Simulation summary

When a Zn atom (with a share of the trapped electrons; neighbours O at 1.98, 1.99 and 2.06 Å; nearest metal Zn at 2.51 Å; 1.91 Å from the defect) at an O vacancy (charge 0; the missing O was bonded to 4 Zn; nearest metals Zn at 1.5 Å, Zn at 1.9 Å, Zn at 2.2 Å, Zn at 2.3 Å and Zn at 3.3 Å) in amorphous In-Zn oxide (In:Zn = 1:3) is calculated with LAK ΔSCF on r2SCAN geometries (remark: not checked against measurements; a learned potential made the glass; includes a lasting rearrangement of the glass), the ΔE<sub>B</sub>(Zn 2p) with respect to the pristine-film Zn average is -0.15 eV.
When a Zn atom (neighbours O at 2.01, 2.03, 2.06 and 2.09 Å; H at 1.90 Å; nearest metal Zn at 2.86 Å; 1.9 Å from the defect) at an O vacancy holding one H (charge +1; as H on metal; the missing O was bonded to 1 In, 2 Ga and 1 Zn; nearest metals Zn at 2.0 Å, Ga at 2.2 Å, In at 2.3 Å, Zn at 3.3 Å and Ga at 3.4 Å) in a-InGaZnO<sub>4</sub> is calculated with LAK ΔSCF on r2SCAN geometries (remark: not checked against measurements; a learned potential made the glass; includes a lasting rearrangement of the glass; without the cell's charged background, about 0.2 eV higher per unit of positive charge), the ΔE<sub>B</sub>(Zn 2p) with respect to the pristine-film Zn average is -0.23 eV.
When a random atom in indium zinc oxide (amorphous, 1 In per 5 Zn) (defects: none) is calculated with LAK ΔSCF on r2SCAN geometries (remark: not checked against measurements; a learned potential made the glass), the Zn 2p core-level binding energy shift relative to the Zn average in the defect-free film (minimum over 4 sites) is -0.22 eV, the Zn 2p core-level binding energy shift relative to the Zn average in the defect-free film (maximum over 4 sites) is 0.27 eV and the 1-sigma scatter of the zinc 2p core-electron binding energy shift (ΔCEBE) across 4 sites is 0.21 eV.
When a Zn atom (with a share of the trapped electrons; neighbours O at 1.95, 2.03 and 2.03 Å; nearest metal Zn at 2.40 Å; 1.72 Å from the defect) at an O vacancy (charge 0; the missing O was bonded to 1 In, 1 Ga and 2 Zn; nearest metals Zn at 1.6 Å, Zn at 1.7 Å, In at 2.1 Å, Ga at 2.9 Å and Ga at 3.7 Å) in In-Ga-Zn oxide (amorphous, 1:1:2 metal atomic ratio) is calculated with LAK ΔSCF on r2SCAN geometries (remark: not checked against measurements; a learned potential made the glass; includes a lasting rearrangement of the glass), the ΔE<sub>B</sub>(Zn 2p) with respect to the pristine-film Zn average is -0.44 eV.
We ran PBEsol ΔSCF on HSE06 geometries on a Zn atom (bonded to 4 O at 1.88 to 2.13 Å; 0.3 Å into the amorphous InGaZn4O7 from the interface) in a stack of non-crystalline Al<sub>2</sub>O<sub>3</sub> layer over a non-crystalline InGaZn<sub>4</sub>O<sub>7</sub> underlayer (remark: atoms' shifts narrowly missed their lab check; one small model of the interface) and found that its ΔE<sub>B</sub>(Zn 2p) referenced to the average line position inside the a-InGaZn<sub>4</sub>O<sub>7</sub> layer is 0.16 eV, its initial-state ΔBE(Zn 2p) vs. mean line in the a-InGaZn<sub>4</sub>O<sub>7</sub> interior is 0.09 eV and its final-state contribution to the Zn 2p core-level shift relative to the mean line inside the amorphous InGaZn<sub>4</sub>O<sub>7</sub> is 0.07 eV.
We ran LAK ΔSCF on r2SCAN geometries on a Zn atom (neighbours O at 1.92, 1.98 and 2.02 Å; H at 1.60 Å; nearest metal In at 2.85 Å; 1.6 Å from the defect) at interstitial H (charge -1; as H on metal; nearest metals Zn at 1.6 Å, In at 2.3 Å, In at 2.5 Å, Zn at 2.8 Å and In at 3.1 Å) in indium zinc oxide (amorphous, 1 In per 2 Zn) (remark: not checked against measurements; a learned potential made the glass; the structure isn't a minimum in HSE06; usually not the lowest form at this charge; includes a lasting rearrangement of the glass; without the cell's charged background, about 0.2 eV higher per unit of positive charge) and found that its ΔE<sub>B</sub>(Zn 2p) with respect to the pristine-film Zn average is 0.22 eV.
When a Zn atom (neighbours O at 1.94, 2.05, 2.07, 2.09 and 2.13 Å; nearest metal Ga at 2.83 Å) in In-Ga-Zn oxide (amorphous, 1:2:1 metal atomic ratio) (quenched, defect-free, sample ID 2) is calculated with r2SCAN ΔSCF (remark: not checked against measurements; a learned potential made the glass), the ΔE<sub>B</sub>(Zn 2p) with respect to the pristine-film Zn average is -0.13 eV.
When the Li<sub>i</sub>–Zn<sub>Si</sub> complex in silicon-I (charge -1, atom: Zn with 4 Si at 2.30 to 2.40 Å and 1 Li at 2.33 Å, part of the defect) is calculated with HSE06 ΔSCF on r2SCAN geometries (remark: such values missed their lab check, which had only other elements; one k-point can split like atoms by about 0.3 eV), the Zn 2p binding energy minus that of zinc substituting for silicon in charge state -2 is 0.60 eV.
We ran HSE06 ΔSCF on r2SCAN geometries on a Zn atom (neighbours O at 1.97, 1.99, 2.04 and 2.11 Å; nearest metal In at 3.13 Å; 3.66 Å from the defect) at an O vacancy (charge +2; the missing O was bonded to 3 In; nearest metals In at 1.9 Å, In at 2.1 Å, In at 2.6 Å, Zn at 2.9 Å and Zn at 3.3 Å) in indium zinc oxide (amorphous, 1 In per 1 Zn) (remark: not checked against measurements; a learned potential made the glass; without the cell's charged background, about 0.2 eV higher per unit of positive charge) and found that its ΔE<sub>B</sub>(Zn 2p) with respect to the pristine-film Zn average is 0.64 eV.
We ran r2SCAN ΔSCF on P on Zn's site in wurtzite ZnO (P63mc) (charge +3, atom: Zn with 4 O at 1.92 to 2.26 Å, 3.3 Å from the defect) (remark: such values missed their lab check, which had only other elements) and found that its change in zinc 2p binding energy from its perfect-crystal value is 1.61 eV, its initial-state contribution to the Zn 2p core-level shift relative to the perfect crystal is 1.61 eV and its final-state contribution to the Zn 2p core-level shift relative to the perfect crystal is 0.00 eV.
When a Zn atom (neighbours O at 1.94, 1.95 and 2.14 Å; H at 1.67 Å; nearest metal Ga at 3.02 Å; 1.67 Å from the defect) at an O vacancy holding one H (charge +1; as H on metal; the missing O was bonded to 1 In, 1 Ga and 2 Zn; nearest metals Ga at 1.8 Å, Zn at 1.9 Å, In at 2.4 Å, Zn at 2.6 Å and Ga at 3.6 Å) in In-Ga-Zn oxide (amorphous, 1:3:2 metal atomic ratio) is calculated with r2SCAN ΔSCF (remark: not checked against measurements; a learned potential made the glass; without the cell's charged background, about 0.2 eV higher per unit of positive charge), the ΔE<sub>B</sub>(Zn 2p) with respect to the pristine-film Zn average is 0.31 eV.
When a Zn atom (with a share of the trapped electrons; neighbours O at 1.94, 1.98 and 2.02 Å; nearest metal In at 2.80 Å; 2.51 Å from the defect) at interstitial H (charge -1; as a hydroxyl; nearest metals In at 2.3 Å, Zn at 2.4 Å, In at 2.5 Å, Zn at 2.5 Å and In at 2.7 Å) in amorphous In-Ga-Zn oxide (In:Ga:Zn = 4:1:1) is calculated with r2SCAN ΔSCF (remark: not checked against measurements; a learned potential made the glass; it may ionize in a larger cell; metals trap two of the electrons, and in HSE06 such forms are almost never as stable as charge +1; without the cell's charged background, about 0.2 eV higher per unit of positive charge), the ΔE<sub>B</sub>(Zn 2p) with respect to the pristine-film Zn average is -0.40 eV.
When a Zn atom (neighbours O at 1.94, 1.95 and 2.03 Å; H at 1.61 Å; nearest metal Ga at 3.05 Å; 1.61 Å from the defect) at an O vacancy holding one H (charge +1; as H on metal; the missing O was bonded to 2 Ga and 1 Zn; nearest metals Zn at 1.9 Å, Ga at 2.1 Å, Ga at 2.2 Å, Ga at 3.2 Å and Zn at 3.2 Å) in amorphous Ga-Zn oxide (Ga:Zn = 1:1) is calculated with HSE06 ΔSCF on r2SCAN geometries (remark: not checked against measurements; a learned potential made the glass; without the cell's charged background, about 0.2 eV higher per unit of positive charge), the ΔE<sub>B</sub>(Zn 2p) with respect to the pristine-film Zn average is 0.00 eV.
We ran r2SCAN ΔSCF on a Zn atom (neighbours O at 1.91, 1.93, 1.97 and 2.33 Å; nearest metal Zn at 2.84 Å; 2.9 Å from the defect) at interstitial H (charge +1; as a hydroxyl; nearest metals Zn at 2.6 Å, In at 2.7 Å, In at 2.7 Å, In at 2.9 Å and Zn at 2.9 Å) in In-Ga-Zn oxide (amorphous, 5:1:6 metal atomic ratio) (remark: not checked against measurements; a learned potential made the glass; without the cell's charged background, about 0.2 eV higher per unit of positive charge) and found that its ΔE<sub>B</sub>(Zn 2p) with respect to the pristine-film Zn average is 0.15 eV.
When a Zn atom (neighbours O at 2.02, 2.02, 2.03, 2.14 and 2.33 Å; nearest metal Zn at 2.83 Å) in In-Ga-Zn oxide (amorphous, 1:1:4 metal atomic ratio) (quenched, defect-free, sample ID 1) is calculated with r2SCAN ΔSCF (remark: not checked against measurements; a learned potential made the glass), the ΔE<sub>B</sub>(Zn 2p) with respect to the pristine-film Zn average is 0.07 eV.
When a Zn atom (neighbours O at 1.88, 2.04, 2.18 and 2.21 Å; H at 1.93 Å; nearest metal Ga at 2.85 Å; 1.93 Å from the defect) at an O vacancy holding one H (charge +1; as H on metal; the missing O was bonded to 2 In and 2 Zn; nearest metals Zn at 2.0 Å, In at 2.2 Å, In at 2.2 Å, Zn at 2.5 Å and Zn at 3.5 Å) in In-Ga-Zn oxide (amorphous, 2:1:1 metal atomic ratio) is calculated with r2SCAN ΔSCF (remark: not checked against measurements; a learned potential made the glass; without the cell's charged background, about 0.2 eV higher per unit of positive charge), the ΔE<sub>B</sub>(Zn 2p) with respect to the pristine-film Zn average is 0.54 eV.